formula	space group	case	method	remark	result
4H-SiC	P63mc	Si on C's site next to interstitial H, 4H polytype, charge +1, Cs symmetry, local vibrational mode: the 3rd highest of 3, mostly of atoms other than the defect's H, in a phonon gap	DFT (r2SCAN)	-	fraction of the mode's kinetic energy on a Si atom 1.48 Å from the defect's H atom 0.37; squared amplitude of the normalized mass-weighted eigenvector on a nearby Si atom (larger value of 2 such atoms) 0.15; normalised kinetic energy distribution (KED) weight of the Si atom contributing less to the mode out of 2 nearby 0.14; fractional contribution of the defect's hydrogen atom to the kinetic energy of the mode 0.06
silicon	-	C_i–N_i pair, charge 0, Cs symmetry, local vibrational mode: the highest of 6, shared by the defect's N and C	DFT (r2SCAN)	-	fractional contribution of the defect's carbon atom to the kinetic energy of the mode 0.66; fractional contribution of the defect's nitrogen atom to the kinetic energy of the mode 0.23; fraction of the mode's kinetic energy on a Si atom 1.79 Å from the defect's C atom 0.06; fraction of the mode's kinetic energy on a Si atom 1.72 Å from the defect's N atom 0.02; vibration angle of the defect's C atom from a ⟨111⟩ direction 15 degrees
monoclinic HfO2	P21/c	Si on Hf's site next to Zr on Hf's site, charge 0, C1 symmetry, local vibrational mode: the highest of 2, mainly a stretch of O-Si	DFT (r2SCAN)	the structure may be metastable in r2SCAN	mode kinetic energy fraction on O at 1.64 Å from the defect's Si 0.74; fractional contribution of the defect's silicon atom to the kinetic energy of the mode 0.17; mode kinetic energy fraction on O at 1.72 Å from the defect's Si 0.04
alpha-quartz silicon dioxide	-	B_Si–Cu_i pair, charge +1, C1 symmetry, local vibrational mode: the 3rd highest of 3, in a phonon gap	DFT (r2SCAN)	-	fractional contribution of the defect's boron atom to the kinetic energy of the mode 0.21; largest single-atom fractional contribution to the kinetic energy of the mode among 3 nearby silicon atoms 0.15; fraction of the mode's kinetic energy on a nearby Si atom (2nd largest contribution among 3 such atoms) 0.15; mode kinetic energy fraction on O at 1.41 Å from the defect's B 0.13; mode kinetic energy fraction on O at 1.39 Å from the defect's B 0.10; mode kinetic energy fraction on O at 1.54 Å from the defect's B 0.07